{"compound": "initially bare Ta(110), after adsorbing 4.3 Cl per nm²", "system": "removal of one surface atom as Ta(g), 0.92 nm² cell", "method": "r2SCAN+rVV10", "remark": "not checked against measurements; an upper bound", "minimum removal energy over the sites sampled, any ligands coming from the surface [eV]": 9.54}
{"compound": "initially clean Ir(111) after adsorption of 7.9 O atoms per nm²", "system": "removal of one surface atom as Ir(g), 0.76 nm² surface cell", "method": "r2SCAN+rVV10", "remark": "not checked against measurements; an upper bound", "minimum removal energy over the sites sampled, any ligands coming from the surface [eV]": 8.53}
{"compound": "initially bare tetragonal SrTiO3(001), TiO2-ended, after adsorbing 14.9 HF per nm²", "system": "removal of one surface atom as H2O(g), 1.21 nm² cell", "method": "HSE06//r2SCAN+rVV10", "remark": "not checked against measurements; a rebuilt layer, which a real surface needn't reach; an upper bound", "minimum removal energy over the sites sampled, any ligands coming from the surface [eV]": 0.79}
{"compound": "originally bare cubic-phase TaN(100) in which 7.8 N per nm² were replaced by 3 F apiece", "system": "removal of one surface atom as Ta(g), 0.77 nm² surface cell", "method": "r2SCAN+rVV10", "remark": "not checked against measurements; a rebuilt layer, which a real surface needn't reach; an upper bound; r2SCAN+rVV10's magnetism here may be an artefact; the slab may be too thin; the starting surface has a lower form", "minimum removal energy over the sites sampled, any ligands coming from the surface [eV]": 10.70}
{"compound": "4H-SiC(000-1), with one H on each top C atom, after replacing 9.2 H per nm² by Br", "system": "removal of one surface atom as CBr4(g), 0.98 nm² cell", "method": "HSE06//r2SCAN+rVV10", "remark": "not checked against measurements; a rebuilt layer, which a real surface needn't reach; an upper bound; on the hexagonally stacked one of this polytype's two terraces", "minimum removal energy over the sites sampled, any ligands coming from the surface [eV]": 7.89}
{"compound": "initially clean Co(0001) after adsorption of 9.5 Cl atoms per nm²", "system": "removal of one surface atom as CoCl2(g), 0.63 nm² surface cell", "method": "r2SCAN+rVV10", "remark": "not checked against measurements; an upper bound", "minimum removal energy over the sites sampled, any ligands coming from the surface [eV]": 3.07}
{"compound": "initially bare hexagonal La2O3(0001), after replacing 1.7 O per nm² by 2 Br each", "system": "removal of one surface atom as LaBr3(g), 1.20 nm² cell", "method": "RPBE//r2SCAN+rVV10", "remark": "not checked against measurements; an upper bound", "minimum removal energy over the sites sampled, any ligands coming from the surface [eV]": 3.53}
{"compound": "initially unpassivated GaAs(110) with oxygen adsorbed to an areal density of 8.9 atoms/nm²", "system": "removal of one surface atom as GaO(g), 1.35 nm² surface cell", "method": "r2SCAN+rVV10", "remark": "not checked against measurements; a rebuilt layer, which a real surface needn't reach; an upper bound", "minimum removal energy over the sites sampled, any ligands coming from the surface [eV]": 6.10}
{"compound": "initially bare (110) surface of rutile GeO2 after exchanging 5.6 oxygen atoms per square nanometer for 2 bromine atoms apiece", "system": "removal of one surface atom as GeBr4(g), 1.07 nm² surface cell", "method": "RPBE//r2SCAN+rVV10", "remark": "not checked against measurements; a rebuilt layer, which a real surface needn't reach; an upper bound; sensitive to the slab's thickness", "minimum removal energy over the sites sampled, any ligands coming from the surface [eV]": -0.93}
{"compound": "initially bare Si-Co-Si-trilayer-terminated CoSi2(111) after adsorption of 3.6 O per nm²", "system": "removal of one surface atom as SiO(g), 1.10 nm² surface cell", "method": "rev-vdW-DF2//r2SCAN+rVV10", "remark": "not checked against measurements; a rebuilt layer, which a real surface needn't reach; an upper bound", "minimum removal energy over the sites sampled, any ligands coming from the surface [eV]": 4.18}
{"compound": "initially adsorbate-free Si(111)-(2×2) with adatoms and rest atoms, bearing 7.8 adsorbed HBr per nm²", "system": "removal of one surface atom as SiBr3(g), 1.53 nm² surface cell", "method": "RPBE//r2SCAN+rVV10", "remark": "not checked against measurements; a rebuilt layer, which a real surface needn't reach; an upper bound", "minimum removal energy over the sites sampled, any ligands coming from the surface [eV]": 1.00}
{"compound": "structurally rearranged amorphous SiO2 carrying free OH groups after adsorbing 4.1 HCl molecules per square nanometer", "system": "removal of one surface atom as H2O(g), 1.45 nm² surface cell", "method": "rev-vdW-DF2//r2SCAN+rVV10", "remark": "not checked against measurements; a rebuilt layer, which a real surface needn't reach; an upper bound; one patch of a glass that a learned potential made", "minimum removal energy over the sites sampled, any ligands coming from the surface [eV]": 0.51}
{"compound": "H/Si0.5Ge0.5(100)-p(2×2) (buckled dimers) at 4.9 H nm⁻², from the clean surface", "system": "removal of one surface atom as SiH4(g), 1.23 nm² surface cell", "method": "RPBE//r2SCAN+rVV10", "remark": "not checked against measurements; an upper bound; one random arrangement of the alloy", "minimum removal energy over the sites sampled, any ligands coming from the surface [eV]": 2.87}
{"compound": "initially bare diamond(100), with symmetric dimers (2×1), after adsorbing 4.0 HF per nm²", "system": "removal of one surface atom as CF4(g), 1.01 nm² surface cell", "method": "HSE06//r2SCAN+rVV10", "remark": "not checked against measurements; an upper bound; r2SCAN+rVV10's magnetism here may be an artefact", "minimum removal energy over the sites sampled, any ligands coming from the surface [eV]": 12.82}
{"compound": "NH2/NH3-terminated GaN(0001) (3:1, one ligand on every top Ga) after HF adsorption at 1.0 nm⁻²", "system": "removal of one surface atom as NH3(g), 1.05 nm² surface cell", "method": "HSE06//r2SCAN+rVV10", "remark": "not checked against measurements; an upper bound; the polar slab has an unscreened field", "minimum removal energy over the sites sampled, any ligands coming from the surface [eV]": 0.17}
{"compound": "Ge(100)-(2×1):H (one H per dimer atom) with 0.8 O per nm² adsorbed", "system": "removal of one surface atom as GeO(g), 1.28 nm² surface cell", "method": "RPBE//r2SCAN+rVV10", "remark": "not checked against measurements; an upper bound", "minimum removal energy over the sites sampled, any ligands coming from the surface [eV]": 2.43}
{"compound": "initially bare Pd(111), after adsorbing 3.8 Br per nm²", "system": "removal of one surface atom as PdBr2(g), 0.79 nm² cell", "method": "r2SCAN+rVV10", "remark": "not checked against measurements; an upper bound; its electronic state is in doubt; r2SCAN+rVV10's magnetism here may be an artefact", "minimum removal energy over the sites sampled, any ligands coming from the surface [eV]": 6.36}
{"compound": "hydroxyl-terminated MgO(111) slab (13.1 bridging OH/nm²) that has adsorbed 6.6 HCl/nm²", "system": "removal of one surface atom as MgCl2(g), 0.92 nm² surface cell", "method": "HSE06//r2SCAN+rVV10", "remark": "not checked against measurements; a rebuilt layer, which a real surface needn't reach; an upper bound", "minimum removal energy over the sites sampled, any ligands coming from the surface [eV]": 2.38}
{"compound": "initially unpassivated NbN(100) with hydrogen adsorbed to an areal density of 10.3 atoms/nm²", "system": "removal of one surface atom as NbH(g), 0.78 nm² surface cell", "method": "r2SCAN+rVV10", "remark": "not checked against measurements; a rebuilt layer, which a real surface needn't reach; an upper bound", "minimum removal energy over the sites sampled, any ligands coming from the surface [eV]": 7.91}
{"compound": "initially clean Ag(100) after adsorption of 0.8 O atoms per nm²", "system": "removal of one surface atom as Ag(g), 1.33 nm² surface cell", "method": "RPBE//r2SCAN+rVV10", "remark": "not checked against measurements; an upper bound", "minimum removal energy over the sites sampled, any ligands coming from the surface [eV]": 2.36}
{"compound": "initially clean Au(100) after adsorption of 5.9 Cl atoms per nm²", "system": "removal of one surface atom as AuCl(g), 1.34 nm² surface cell", "method": "RPBE//r2SCAN+rVV10", "remark": "not checked against measurements; an upper bound", "minimum removal energy over the sites sampled, any ligands coming from the surface [eV]": 1.58}
{"compound": "initially clean Rh(100) after adsorption of 7.0 F atoms per nm²", "system": "removal of one surface atom as RhF3(g), 1.15 nm² surface cell", "method": "r2SCAN+rVV10", "remark": "not checked against measurements; an upper bound", "minimum removal energy over the sites sampled, any ligands coming from the surface [eV]": 6.23}
{"compound": "Y2O3(111) (bixbyite phase, hydroxylated, 3.1 μ-OH/nm²) + 2.1 adsorbed HCl/nm²", "system": "removal of one surface atom as H2O(g), 1.94 nm² surface cell", "method": "r2SCAN+rVV10", "remark": "not checked against measurements; a rebuilt layer, which a real surface needn't reach; an upper bound", "minimum removal energy over the sites sampled, any ligands coming from the surface [eV]": 2.17}
{"compound": "initially bare rutile SnO2(110), after replacing 2.3 O per nm² by 2 Br each", "system": "removal of one surface atom as SnBr4(g), 1.29 nm² cell", "method": "rev-vdW-DF2//r2SCAN+rVV10", "remark": "not checked against measurements; an upper bound; sensitive to the slab's thickness", "minimum removal energy over the sites sampled, any ligands coming from the surface [eV]": 7.13}
{"compound": "NH2/NH3-terminated AlN(0001) (3:1, one ligand on every top Al) after HCl adsorption at 4.0 nm⁻²", "system": "removal of one surface atom as NH3(g), 1.00 nm² surface cell", "method": "HSE06//r2SCAN+rVV10", "remark": "not checked against measurements; an upper bound; the polar slab has an unscreened field", "minimum removal energy over the sites sampled, any ligands coming from the surface [eV]": 0.33}
{"compound": "amorphous Si2N2O surface carrying 1.7 NH2, 3.4 OH and 3.4 NH per nm², with 3.4 HCl per nm² adsorbed", "system": "removal of one surface atom as NH3(g), 1.18 nm² surface cell", "method": "RPBE//r2SCAN+rVV10", "remark": "not checked against measurements; a rebuilt layer, which a real surface needn't reach; an upper bound; one patch of a glass that a learned potential made; the starting surface has a lower form", "minimum removal energy over the sites sampled, any ligands coming from the surface [eV]": 0.80}
{"compound": "initially clean Nb(110) after adsorption of 3.3 F atoms per nm²", "system": "removal of one surface atom as NbF3(g), 0.92 nm² surface cell", "method": "rev-vdW-DF2//r2SCAN+rVV10", "remark": "not checked against measurements; an upper bound", "minimum removal energy over the sites sampled, any ligands coming from the surface [eV]": 7.10}
{"compound": "originally adsorbate-free (001) facet of anatase TiO2 after an uptake of 1.6 HBr per nm²", "system": "removal of one surface atom as H2O(g), 1.28 nm² surface cell", "method": "r2SCAN+rVV10", "remark": "not checked against measurements; a rebuilt layer, which a real surface needn't reach; an upper bound; the starting surface has a lower form", "minimum removal energy over the sites sampled, any ligands coming from the surface [eV]": 1.64}
{"compound": "initially bare Mo(211), after adsorbing 2.1 N per nm²", "system": "removal of one surface atom as Mo(g), 0.97 nm² cell", "method": "rev-vdW-DF2//r2SCAN+rVV10", "remark": "not checked against measurements; an upper bound; its electronic state is in doubt; r2SCAN+rVV10's magnetism here may be an artefact", "minimum removal energy over the sites sampled, any ligands coming from the surface [eV]": 7.63}
{"compound": "initially clean (100) surface of ZrN after 1.2 N per nm² have each been replaced by 3 Cl", "system": "removal of one surface atom as ZrCl(g), 0.84 nm² surface cell", "method": "RPBE//r2SCAN+rVV10", "remark": "not checked against measurements; an upper bound", "minimum removal energy over the sites sampled, any ligands coming from the surface [eV]": 7.13}
{"compound": "initially unpassivated In0.5Ga0.5As(110) with chlorine adsorbed to an areal density of 4.1 atoms/nm²", "system": "removal of one surface atom as InCl(g), 1.46 nm² surface cell", "method": "HSE06//r2SCAN+rVV10", "remark": "not checked against measurements; a rebuilt layer, which a real surface needn't reach; an upper bound; the alloy is an ordered stand-in", "minimum removal energy over the sites sampled, any ligands coming from the surface [eV]": 2.37}
{"compound": "initially unpassivated HfN(100) with fluorine adsorbed to an areal density of 7.4 atoms/nm²", "system": "removal of one surface atom as HfF4(g), 0.81 nm² surface cell", "method": "rev-vdW-DF2//r2SCAN+rVV10", "remark": "not checked against measurements; an upper bound; r2SCAN+rVV10's magnetism here may be an artefact", "minimum removal energy over the sites sampled, any ligands coming from the surface [eV]": 4.27}